AgTaMo2S6 in Cmcm
functional: r²SCAN+rVV10
density: 5.87 g/cm³
cohesive energy: 5.14 eV/atom

Ni3Ga3Si4 in Im-3m
functional: DFT-r2SCAN
density: 6.12 g/cm³
energy above competing phases: 85 meV/atom
cohesive energy: 4.36 eV/atom
states at Fermi level: 0.16 per eV per atom

magnesite (MgCO3) in R-3c
functional: r²SCAN+rVV10
density: 3.07 g/cm³
energy above competing phases: -177 meV/atom
cohesive energy: 5.86 eV/atom
expt.: density = 3.04 g/cm³ (298 K), cohesive energy = 2707.7 kJ/mol (298 K)

Ca6NiGe5 in P2_1/m
functional: DFT-PBEsol
density: 3.84 g/cm³
energy above competing phases: 49 meV/atom
states at Fermi level: 0.50 per eV per atom

pyrochlore Yb2V2O7
functional: DFT-r2SCAN
density: 7.58 g/cm³
cohesive energy: 6.09 eV/atom
states at Fermi level: 0.795 per eV per atom

K2SrCu2Ge2Se6 in C2
functional: r²SCAN+rVV10
density: 4.19 g/cm³
energy above competing phases: 33 meV/atom
cohesive energy: 3.69 eV/atom

LiNd5Cu2Ta(SO4)6(TeO3)6 in P1
functional: r²SCAN+U
density: 5.04 g/cm³
energy above competing phases: 44 meV/atom

BeV2F12 in P2_1
functional: r²SCAN+U+rVV10
density: 3.44 g/cm³
energy above competing phases: 48 meV/atom

Sc9Sn2N8 in P-3m1
functional: DFT-r2SCAN
density: 4.95 g/cm³
energy above competing phases: 31 meV/atom
cohesive energy: 6.15 eV/atom
states at Fermi level: 0.21 per eV per atom

CsTa6Si6N15 in P-62m
functional: DFT-r2SCAN
density: 7.54 g/cm³
energy above competing phases: 26 meV/atom
cohesive energy: 6.56 eV/atom
states at Fermi level: 0.19 per eV per atom

Ti6C5H in C2/m
functional: DFT-r2SCAN
density: 4.74 g/cm³
cohesive energy: 6.69 eV/atom
states at Fermi level: 0.317 per eV per atom

HgCd4Te5 in R3m
functional: r²SCAN+rVV10
density: 6.18 g/cm³
energy above competing phases: 2 meV/atom
cohesive energy: 2.30 eV/atom

V9Hg2B16 in P-6m2
functional: DFT-r2SCAN
density: 7.02 g/cm³
energy above competing phases: 67 meV/atom
cohesive energy: 5.94 eV/atom
states at Fermi level: 0.45 per eV per atom

Li8TlPb2BiO12 in P2
functional: DFT-r2SCAN
density: 6.94 g/cm³

Ni2GaAl in P4/mmm
functional: DFT-r2SCAN
density: 7.52 g/cm³
energy above competing phases: 17 meV/atom
cohesive energy: 4.46 eV/atom
states at Fermi level: 0.40 per eV per atom

RbNbSe2 in P6_3/mmc
functional: r²SCAN+rVV10
density: 5.88 g/cm³
energy above competing phases: 63 meV/atom
cohesive energy: 4.39 eV/atom

scheelite LiYF4
functional: DFT-r2SCAN
density: 4.00 g/cm³
energy above competing phases: -10 meV/atom
cohesive energy: 5.59 eV/atom
expt.: density = 3.99 g/cm³ (scheelite, 300 K)

Ni6Mo2Sb2O17 in R32
functional: r²SCAN+U+rVV10
density: 5.52 g/cm³
energy above competing phases: 60 meV/atom

MnFeSi2Te2 in C2/m
functional: DFT-r2SCAN
density: 5.93 g/cm³
energy above competing phases: 252 meV/atom
cohesive energy: 3.72 eV/atom
states at Fermi level: 0.21 per eV per atom

Pd2PtCu4 in R-3m
functional: DFT-r2SCAN
density: 11.89 g/cm³
energy above competing phases: 70 meV/atom
cohesive energy: 4.28 eV/atom
states at Fermi level: 0.45 per eV per atom

InGa3Sb3As in P3m1
functional: r²SCAN+rVV10
density: 5.60 g/cm³
energy above competing phases: 28 meV/atom
cohesive energy: 3.13 eV/atom

Bi3Nb8N6 in P-3
functional: DFT-r2SCAN
density: 9.01 g/cm³
energy above competing phases: 161 meV/atom
cohesive energy: 5.96 eV/atom
states at Fermi level: 0.40 per eV per atom

MgNi8In3N2 in P2/m
functional: revTPSS
density: 8.49 g/cm³
states at Fermi level: 0.38 per eV per atom

Mg2RhTe3 in P6_3/mmc
functional: DFT-r2SCAN
density: 6.08 g/cm³
energy above competing phases: 172 meV/atom
cohesive energy: 3.28 eV/atom
states at Fermi level: 0.32 per eV per atom